| Formula | Space group | Case | Method | Remark | Result |
|---|---|---|---|---|---|
| hydroxylated (-111) face of monoclinic-phase ZrO$_{2}$ bearing 4.5 bridging OH groups per square nanometer | - | C atom (bonded to H, O and 2 C) of intact adsorbed AlMe2(OiPr), adsorption density 0.75 nm⁻² | r²SCAN ΔSCF on r²SCAN+rVV10 geometries | not checked against measurements; a bond of the surface opens | C 1s XPS chemical shift vs. C bonded to H, O and 2 C in gaseous dimethylaluminium isopropoxide -0.92 eV; initial-state part of the C 1s shift (relative to C bonded to H, O and 2 C in gaseous AlMe2(OiPr)) 0.28 eV; C 1s final-state (relaxation) shift relative to C bonded to H, O and 2 C in gas-phase DMAI -1.20 eV |
| In2O3 (Ia-3) with Ti on 1.56% of the In sites (4.8×10²⁰ cm⁻³) | - | periodic array of neutral dopants, site beside 6 O, at the undoped r2SCAN lattice, site symmetry 2, no spin-orbit coupling | TASK on r²SCAN geometries | the same calculation in HSE06 missed its lab check; another form is close in energy, and other methods may prefer it | computed band-gap change ΔE$_{g}$ for jellium electron doping of the pure host to the same carrier concentration -0.025 eV; increase in the optical gap ΔE$_{g}$,opt (undoped host, equal electron density in jellium) 0.746 eV; optical effective mass of the undoped host with the same number of electrons added in a jellium background 0.344 m₀; intraband plasma frequency of the pure host at equal electron doping with a homogeneous neutralizing background 1.38 eV |
| hydroxylated hexagonal La$_{2}$O$_{3}$(0001) (10.0 OH nm⁻²) | - | reaction OH* + H2O2 → OOH* + H2O (surface group's replacement), lateral cell area of 1.20 nm² | r²SCAN+rVV10 | not checked against measurements; the product isn't quite the equation's | energy of the separated products relative to the separated reactants -0.39 eV; product-complex energy relative to the separated reactants (products adsorbed, not yet desorbed) -0.86 eV; energy of desorption of the gaseous product 0.47 eV |
| diamond cubic Si | - | ($\mathrm{Bi_{Si}}$–$\mathrm{Te_{Si}}$) defect complex, lowest-energy structure taken separately for each charge | DD-r²SCAN | - | relaxation volume of the defect with charge +1, electron chemical potential at the VBM 26.9 Å³; relaxation volume ΔV$_{rel}$ of the +1 charge state, Fermi energy at the conduction band edge 24.2 Å³; slope of defect formation energy vs. (001) biaxial tensile strain, charge state +1, Fermi level at VBM -210 meV/%; strain sensitivity of the defect formation energy under [110] uniaxial tensile stress, signed minimum over orientations (q = +1, Fermi level at VBM) -118 meV/%; strain coefficient of the formation energy (tension positive) for uniaxial loading along [110] with free lateral relaxation, most positive over orientations, charge +1, Fermi level at E$_{V}$ -79 meV/% |
| amorphous In-Zn oxide (In:Zn = 1:3) | - | O atom (of a hydroxyl; neighbours Zn at 2.04 Å (which has 4 O), Zn at 2.05 Å (4 O), In at 2.21 Å (6 O); H at 1.005 Å; 1.01 Å from the defect) at interstitial H (charge +1; as a hydroxyl; nearest metals Zn at 2.3 Å, Zn at 2.4 Å, In at 2.7 Å, Zn at 2.9 Å and Zn at 3.2 Å) | LAK ΔSCF on r²SCAN geometries | a learned potential made the glass; includes a lasting rearrangement of the glass; without the cell's charged background, about 0.2 eV higher per unit of positive charge | O 1s chemical shift in binding energy, referenced to the average of all O sites in the defect-free film 1.39 eV |
| adsorbed O$_{2}$ on Me-amd-precovered (2.5 nm⁻²) Ir(111) | - | 1.61 nm² cell, Me-amd: N,N'-dimethylacetamidinate | rev-vdW-DF2 | this method missed its lab check on clean surfaces; an adsorbed state may be short-lived; the clean surface's cell may differ in width | adsorption energy difference from the bare surface (positive if weaker) -0.32 eV |
| α-cristobalite SiO$_{2}$(101) with a surface NH$_{2}$ density of 4.9 nm⁻² | - | band of the Hf-N stretch of N bonded to two C and Hf (mixed with the rock of NH2 bonded to Hf and Si; the lower in wavenumber of 2 such; one mode per cell) at the reacting site after the step N-H* + Hf(NEtMe)4 → N-Hf(NEtMe)3* + HNEtMe, A$_{cell}$ = 1.6 nm² | r²SCAN+rVV10 | one of several forms of this termination; the product may have lower forms | mean bond distance of the stretching bonds 2.059 angstrom; Cartesian interatomic force constant along the bond 15.6 eV/Å² |
| rutile (TiO$_{2}$) | - | ($\mathrm{Ga_{Ti}}$–$\mathrm{V_{O}}$) defect complex, defect charge of +1 | r²SCAN | - | average Bader charge of 2 O atoms 3.7 Å from the defect center -1.19 e; Bader charge on a single Ti atom at 3.7 Å from the defect centre 2.36 e; Bader charge on a single O atom at 3.8 Å from the defect centre -1.17 e; Bader charge on a single O atom at 4.3 Å from the defect centre -1.12 e; Bader charge on a single Ti atom at 4.6 Å from the defect centre 2.36 e; Bader charge on a single O atom at 4.9 Å from the defect centre -1.15 e |
| CpRu(CO)2Et* → CpRu(CO)2(C2H4)* + H* on Ru(0001) with 7.5 CO per nm² preadsorbed | - | lateral cell area: 1.59 nm² | harmonic transition-state theory on RPBE//rev-vdW-DF2 | may be too fast, as any rise to the separated fragments isn't counted; the reactant is unbound in this method, so this means little | log₁₀ of the forward rate constant k$_{f}$ (s⁻¹) at 200 °C 0.2; log₁₀ of the forward rate constant k$_{f}$ (s⁻¹) at 300 °C 2.4; log₁₀ of the forward rate constant k$_{f}$ (s⁻¹) at 400 °C 4.0 |
| bare GaAs(110) | - | surface Ga atom (bonded to 3 As, and to N of the adsorbate; 0.4 Å below the adsorbate-free surface's top heavy atom) beside intact adsorbed NH3, coverage 0.74 per nm² | PBEsol ΔSCF on r²SCAN+rVV10 geometries | its lab check passed, but had no case like this | E$_{B}$(Ga 2p3/2) − E$_{B}$(substrate Ga 2p3/2) 0.08 eV |
| hydrolytic scission of the Si–C bond of Si(OSiH$_{3}$)$_{2}$(OH)–CH$_{3}$, a molecular model of low-k organosilicate glass, promoted by ethylenediamine (EDA) in water | - | associative pathway, 3 additional explicit waters, etchant concentration 1 mol/L | LC-ωPBE-D3(BJ)/SMD//B3LYP-D4 | this method missed its lab check; the change with temperature is unreliable | log10 of the pseudo-first-order Eyring rate constant per bond in s⁻¹ at 80 °C and 1 mol/L etchant -12.5 |
| In$_{2}$O$_{3}$ (amorphous) | - | In atom (bonded to 5 O; 2.57 Å from the defect) at interstitial H (charge +1; as a hydroxyl; nearest metals In at 2.4 Å, In at 2.6 Å, In at 2.7 Å, In at 2.9 Å and In at 3.0 Å) | r²SCAN | not checked against measurements; a learned potential made the glass; without the cell's charged background, about 0.2 eV higher per unit of positive charge; with the core hole its sign may differ | In 1s XPS binding energy shift (initial-state approximation) referenced to the mean of all In sites in the defect-free film 0.40 eV; initial-state In 1s core-level binding energy shift relative to the same atom in the defect-free structure 0.24 eV |
| reaction Sc(MeCp)3* + H* → Sc(MeCp)2* + MeCpH* on Sc/Si-terminated ScSi(010) (axes c < a < b) | - | MeCpH: 1-methylcyclopentadiene | optB88-vdW//rev-vdW-DF2 | the same calculation in rev-vdW-DF2 missed its lab check; an adsorbed state has a lower form, perhaps behind a barrier; the saddle is only one stage's, and another may be higher; DFT didn't follow the whole path | energy barrier measured from the isolated adsorbed reactants 1.18 eV |
| α-Al2O3 | R-3c | Zn on Al's site, net spin 1 μB at charge 0 and 0 μB at charge -1 | DD-r²SCAN | the carrier changes its orbital on the way; such barriers missed their lab check, and real ones can be far lower | Marcus barrier height for hole trapping at the defect with charge -1 0.07 eV |
| beta-Ga$_{2}$O$_{3}$ | - | ($\mathrm{Li_{Ga}}$–$\mathrm{Ti_{Ga}}$) defect complex, charge +2, spin 3/2, on the Ga site with 4 O at a mean 1.84 Å and the Ga site with 6 O at a mean 2.00 Å, about Cs symmetry, nucleus: Ga with 6 O at 1.93 to 2.06 Å, 4.4 Å from the atom with the most spin, mean of 2 alike | r²SCAN on HSE06 geometries | the ground state is unsure | Voronoi spin population of the atom -0.007 electrons |
| short-circuited Mo(110)/wurtzite Al$_{0.67}$Sc$_{0.33}$N(0001)/Mo(110) capacitor | - | 8 cation planes thick, ordered alloy with zigzag chains of the rarer cation, bcc Mo strained to fit the film, abrupt single-domain model, with Ru in place of the metal of the electrode's first plane at its top interface, polarized toward the top interface | TASK on r²SCAN+rVV10 geometries | not checked against measurements; an electrode reconstructed | top-interface electron Schottky barrier shift with respect to the unmodified interface -0.11 eV |
| freestanding (011)-oriented HfO$_{2}$ thin film 8 cation layers thick, cut from the ferroelectric orthorhombic Pca2_1 phase | - | polar axis along c, 1×2 cell, OH⁻ added to the positive face and H⁺ to the negative face, 1 of each per 74 Å² cell | r²SCAN+rVV10 | not checked against measurements; sensitive to the arrangement of H; the k-mesh can miss a band edge | ionization potential of the positively poled surface 6.20 eV; IP on the negative side of the polarization 6.58 eV; computed band gap (counting any surface states) 3.96 eV |
| reaction WOF$_{4}$* + Si* → WOF$_{3}$* + SiF* on Si-terminated tetragonal WSi$_{2}$(112) precovered with 14.5 Si per nm² | - | lateral cell area: 1.24 nm² | rev-vdW-DF2 | this method missed its lab check on clean surfaces' barriers; an adsorbed state may be short-lived; the surface itself rearranges; the layer rearranges into a higher form than its reference, and a lower one may exist; the search may have missed a lower arrangement of the layer | energy barrier measured from the isolated adsorbed reactants 0.98 eV |
| plasma-free ALD of Pt onto Pt(111) from (η5-C5H5)Pt(CH3)3 and O$_{2}$, dosed in that order | - | doses: 10 Pa for 2 s then 100 Pa for 10 s, with 5 s purges | a mean-field microkinetic model on r²SCAN+rVV10//rev-vdW-DF2 (worse than guessing on published processes) | this model missed its lab check; the precursor already loosens a ligand as it lands; the model has no sink for the precursor's carbon, so any that stays limits growth; self-limited growth, with solid C favoured | net growth per cycle (GPC) of Pt at 300 °C 1.0 atoms/nm² |
| gas-phase oxidative addition of CH$_{3}$OH to CuI to form CuH(CH$_{3}$O)I | - | - | r²SCAN-D4//ωB97X-D3(BJ) | the same calculation in ωB97M-V missed its lab check on activation energies | enthalpy barrier at 298 K with respect to the free reactants on the triplet potential energy surface 194.2 kJ/mol |
| reaction Ni(EtCp)2* → Ni(cyclo[C(CHCH3)CHCHCHCH])(EtCp)* + H* on Ni/Si-terminated NiSi(111) precovered with 2.6 N(CH3)2 per nm² | - | lateral cell area: 1.54 nm² | RPBE//rev-vdW-DF2 | the reactant is unbound in this method, so this means little | activation barrier relative to the adsorbed reactant 1.02 eV |
| rocksalt MgO | - | ($\mathrm{Ga_{Mg}}$–$\mathrm{V_{Mg}}$) defect complex, lowest-energy structure taken separately for each charge | DD-r²SCAN | the supercell may bias an open shell's anisotropy; not checked against measurements | lowest (most negative or least positive) strain derivative of the formation energy among defect orientations, (001) biaxial tension, charge state +1, Fermi level at the valence band maximum -49 meV/%; max. slope of formation energy vs. (001) biaxial tensile strain across orientational variants of the defect, q = +1, E$_{F}$ = VBM -1 meV/%; strain sensitivity of the defect formation energy under [110] uniaxial tensile stress, signed minimum over orientations (q = +1, Fermi level at VBM) -29 meV/%; strain coefficient of the formation energy (tension positive) for uniaxial loading along [110] with free lateral relaxation, most positive over orientations, charge +1, Fermi level at E$_{V}$ -1 meV/% |
| GeO2 on Ge(110) | - | Ge atom (bonded to 3 Ge at 2.48 to 2.50 Å; 0.0 Å from the defect's centre; 0.5 Å into the Ge from the interface) at a Ge dangling bond (backed by three Ge) (charge -1; 0.5 Å into the Ge from the interface) in a stack | HSE06 ΔSCF | atoms' shifts narrowly missed their lab check; one small model of the interface | Ge 2p binding energy minus its mean over interior atoms of the germanium without the defect -1.15 eV |
| Σ5 (210)[001] symmetric tilt GB in CsCl-type NiAl with Cu on Ni sites | - | 5.45 solutes per nm² of boundary | LAK + Landauer transport | the same calculation in r2SCAN missed its lab check on pure metals' clean boundaries; may not be converged | solute-induced increase in specific grain boundary resistance 0.097 fΩ m²; specific resistance 0.948 fΩ m²; mean probability of electron backscattering at the interface 49.0 %; conductance per area from the Landauer formula 0.5172 ×10¹⁵ S/m² |
| wurtzite GaN | P6$_{3}$mc | ($\mathrm{P_{N}}$–$\mathrm{N_{i}}$) defect complex, charge 0, spin 1/2, about Cs symmetry, nucleus: N with 4 Ga at 1.91 to 1.96 Å, 3.03 Å from the atom with the most spin, mean of 2 alike | r²SCAN on HSE06 geometries | in a test radical the isotropic part was over 25% off the all-electron value | a$_{iso}$(¹⁴N) 10.1 MHz; ¹⁴N anisotropic hyperfine constant b (A∥ = a + 2b) 1.30 MHz |
| CH$_{2}$ adsorbed on I-precovered Mo(110) with 6.2 I atoms per nm² | - | lateral cell area: 1.12 nm² | rev-vdW-DF2 | - | minimum bond length from adsorbed-species carbon to surface molybdenum 2.19 angstrom; minimum bond length from adsorbed-species hydrogen to surface molybdenum 1.97 angstrom; longest C–H bond in the adsorbed species 1.17 angstrom |
| CH$_{2}$N* → HCN* + H* on Al/Ru-terminated RuAl(110) | - | - | rev-vdW-DF2 | - | d$_{TS}$(C-H), breaking bond 1.34 angstrom; imaginary frequency of the transition state (magnitude, rigid slab) 407 cm^-1; Bader charge on the adsorbate in the transition state (net) -1.10 e; ZPE correction to the forward barrier -0.15 eV |
| polar Pca2₁ phase of HfO$_{2}$ with 6.25 cat.% Al and 3.12 cat.% Mo | - | zero pressure, single Hf$_{29}$Al$_{2}$MoO$_{64}$ SQS realization, uniform (no nucleation or domain walls) switching via Pbcm with through-plane O displacement past the cations | HSE06 on r²SCAN+rVV10 geometries | - | computed band gap (at the transition state) 3.22 eV |
| fluorinated wurtzite ZnO(0001), with 5.6 bridging F per nm² | - | recoil ejection of F from the surface, kick along the outward normal to the F atom, which has 3 F-Zn bonds to the surface and lies 0.01 Å below the highest atom, 1.08 nm² cell at 0 K | r²SCAN molecular dynamics | not checked against measurements | residual outward E$_{k}$ of escaped F (est., E$_{recoil}$ = 7.889 eV) 2.47 eV |
| Ge(100)-(2×1), with one H on each dimer atom | - | band of the rock of CH3 bonded to N (mixed with the antisymmetric N-C stretch of CH3 bonded to N; the 3rd highest in wavenumber of 3 such; one mode per cell) at the reacting site after the step Ge-H* + SiMe3(NMe2) → Ge-NMe2* + SiHMe3, 1.3 nm² cell | rev-vdW-DF2 | not checked against measurements; the product may have lower forms | infrared intensity I$_{⊥}$ (per cell, field perpendicular to the surface plane) 0.4 km/mol |
| RhAl | Pm-3m | interstitial I, most stable site, I next to 2 Al and 4 Rh, host Al displaced off the lattice sites, I taken from I2 gas | RPBE on rescaled r²SCAN geometries | not checked against measurements; the small cell strains the interstitial, raising its energy | solution energy without ZPE correction 11.43 eV; dissolution energy with r2SCAN zero-point correction 11.47 eV |
| amorphous GaZnO_x (Ga/Zn = 2/1) | - | Ga atom (bonded to 4 O at 1.81 to 1.87 Å) (the 2nd highest in coupling of 3 such), defect-free, melt-quenched sample 5 | r²SCAN | such values missed their lab check; a learned potential made the glass | ⁷¹Ga QCC (C_Q) 14.7 MHz; EFG tensor asymmetry 0.29 |